First-principles data

orthorhombic As3CeNi5 (Cmcm, orthorhombic) was studied in r2SCAN, where its mass density equals 8.31 g/cm³, its energy above the lowest-energy combination of other phases equals -25 meV per atom and its DOS(E_F) equals 0.72 per eV per atom.

Within PBE, trigonal P2Sr3 (P-3m1, trigonal) is found to have a mass density of 3.38 g/cm³ and a cohesive energy per atom of 3.42 eV atom⁻¹. Experimentally, P2Sr3 (phase not stated) has a density of 2.68 g/cm³.

Within r2SCAN, MgB4 (Imma) is found to have a mass density of 2.64 g/cm³, an energy above the lowest-energy combination of other phases of 359 meV per atom, a cohesive energy per atom of 5.11 eV atom⁻¹ and a DOS(E_F) of 0.17 per eV per atom. As measured, MgB4 (Pnma) has a density of 2.495 g/cm³ (pycnometry).

GaF3 (I4/mcm) was studied in r2SCAN+U, where its mass density equals 4.13 g/cm³. Measurements on GaF3 (rhombohedral, R-3c) find a density of 4.47 g/cm³.

Within r2SCAN+U, monoclinic FeMnO4Y (P2/m, monoclinic) is found to have a mass density of 4.87 g/cm³ and an energy above the lowest-energy combination of other phases of 16 meV per atom.

cubic Be2CuPt (Fm-3m, cubic) was studied in PBEsol, where its mass density equals 10.99 g/cm³ and its DOS(E_F) equals 0.30 per eV per atom.

Within PBE, TbRhPtGe (Pna21) is found to have a mass density of 12.12 g/cm³, an energy above the lowest-energy combination of other phases of 32 meV per atom and a DOS(E_F) of 0.64 per eV per atom.

monoclinic LaN3W (C2/m, monoclinic) was studied in r2SCAN, where its mass density equals 5.86 g/cm³, its energy above the lowest-energy combination of other phases equals 156 meV per atom and its cohesive energy per atom equals 6.32 eV atom⁻¹.

Within r2SCAN+U, KMo2F6 (I4/mmm) is found to have a mass density of 3.64 g/cm³, an energy above the lowest-energy combination of other phases of 211 meV per atom and a DOS(E_F) of 0.10 per eV per atom.

Within r2SCAN, tetragonal H7LaMg2 (P4_12_12, tetragonal) is found to have a mass density of 3.38 g/cm³, an energy above the lowest-energy combination of other phases of 0 meV per atom and a cohesive energy per atom of 2.80 eV atom⁻¹. Measurements on H7LaMg2 (P41212) find a density of 3.349 g/cm³.

Within r2SCAN+U, monoclinic F7KTi2 (C2/c, monoclinic) is found to have a mass density of 2.80 g/cm³ and an energy above the lowest-energy combination of other phases of 13 meV per atom.

tetragonal PbTe3Tl4 (I4/mcm, tetragonal) was studied in r2SCAN, where its mass density equals 8.75 g/cm³, its energy above the lowest-energy combination of other phases equals -16 meV per atom and its cohesive energy per atom equals 2.65 eV atom⁻¹. As measured, PbTe3Tl4 (I4/mcm) has a density of 9.161 g/cm³ (tetragonal, calculated from measured lattice parameters, X-ray).

Within r2SCAN, Li2NbReAl2 (P4/nmm) is found to have a mass density of 5.66 g/cm³, a cohesive energy per atom of 4.30 eV atom⁻¹ and a DOS(E_F) of 0.35 per eV per atom.

hexagonal CCoN2 (P6_3/mmc, hexagonal) was studied in r2SCAN, where its mass density equals 4.05 g/cm³, its energy above the lowest-energy combination of other phases equals 108 meV per atom and its cohesive energy per atom equals 5.38 eV atom⁻¹.

Within PBE, tetragonal GaNb3Ti4 (P4/mmm, tetragonal) is found to have a mass density of 6.59 g/cm³, a cohesive energy per atom of 5.69 eV atom⁻¹ and a DOS(E_F) of 1.17 per eV per atom.

orthorhombic K2PdTe (Cmcm, orthorhombic) was studied in r2SCAN, where its mass density equals 4.14 g/cm³ and its cohesive energy per atom equals 2.84 eV atom⁻¹.

tetragonal Cl4Cs2I2Y (I4/mmm, tetragonal) was studied in r2SCAN+rVV10, where its mass density equals 3.85 g/cm³, its energy above the lowest-energy combination of other phases equals 169 meV per atom, its cohesive energy per atom equals 3.58 eV atom⁻¹ and its DOS(E_F) equals 0.46 per eV per atom.

Within r2SCAN+rVV10, rhombohedral NbO6ScSn2 (R3, rhombohedral) is found to have a mass density of 4.79 g/cm³, an energy above the lowest-energy combination of other phases of 97 meV per atom and a cohesive energy per atom of 6.04 eV atom⁻¹.

Within r2SCAN+rVV10, cubic CRu3U (Pm-3m, cubic) is found to have a mass density of 12.97 g/cm³, a cohesive energy per atom of 6.92 eV atom⁻¹ and a DOS(E_F) of 0.915 per eV per atom.

orthorhombic Cl3LiSc (Fddd, orthorhombic) was studied in r2SCAN, where its mass density equals 2.51 g/cm³, its energy above the lowest-energy combination of other phases equals 53 meV per atom and its cohesive energy per atom equals 4.00 eV atom⁻¹.

LuTeCl (P3m1) was studied in r2SCAN+rVV10, where its mass density equals 6.13 g/cm³, its energy above the lowest-energy combination of other phases equals 129 meV per atom and its cohesive energy per atom equals 4.70 eV atom⁻¹.

Within r2SCAN, tetragonal Br2F4K2Te (I4/mmm, tetragonal) is found to have a mass density of 3.26 g/cm³, an energy above the lowest-energy combination of other phases of 62 meV per atom and a cohesive energy per atom of 3.25 eV atom⁻¹.

Within r2SCAN, SrCaNb2O6 (Pmc21) is found to have a mass density of 5.37 g/cm³, an energy above the lowest-energy combination of other phases of 56 meV per atom, a cohesive energy per atom of 6.44 eV atom⁻¹ and a DOS(E_F) of 0.30 per eV per atom.

orthorhombic CuGa2YZr2 (Cmcm, orthorhombic) (non-spin-polarized) was studied in r2SCAN, where its mass density equals 6.52 g/cm³, its cohesive energy per atom equals 4.69 eV atom⁻¹ and its DOS(E_F) equals 0.907 per eV per atom.

tetragonal AlCoSi (P4/nmm, tetragonal) was studied in r2SCAN, where its mass density equals 4.77 g/cm³, its energy above the lowest-energy combination of other phases equals 33 meV per atom, its cohesive energy per atom equals 4.73 eV atom⁻¹ and its DOS(E_F) equals 0.30 per eV per atom.

Co7Ga (P-6m2) was studied in r2SCAN, where its mass density equals 9.08 g/cm³, its energy above the lowest-energy combination of other phases equals 54 meV per atom, its cohesive energy per atom equals 4.48 eV atom⁻¹ and its DOS(E_F) equals 0.76 per eV per atom.

Ba3CaMn3O9 (P-6m2) was studied in PBE+U, where its mass density equals 5.48 g/cm³.

Within r2SCAN, delafossite AgN2Ta is found to have a mass density of 9.79 g/cm³, an energy above the lowest-energy combination of other phases of 232 meV per atom and a cohesive energy per atom of 5.72 eV atom⁻¹.

Within r2SCAN, U3AsN4 (R-3m) is found to have a mass density of 11.39 g/cm³, a cohesive energy per atom of 6.38 eV atom⁻¹ and a DOS(E_F) of 0.43 per eV per atom.

Within PBEsol, orthorhombic Mg3N4W (Pmn2_1, orthorhombic) is found to have a mass density of 5.06 g/cm³.

Within r2SCAN, tetragonal Ba2Na3Se8V2 (P-4, tetragonal) is found to have a mass density of 3.97 g/cm³, an energy above the lowest-energy combination of other phases of 62 meV per atom and a cohesive energy per atom of 3.79 eV atom⁻¹.

Within r2SCAN+rVV10, KSc2InSe4 (P-6m2) is found to have a mass density of 4.58 g/cm³, an energy above the lowest-energy combination of other phases of 19 meV per atom and a cohesive energy per atom of 4.47 eV atom⁻¹.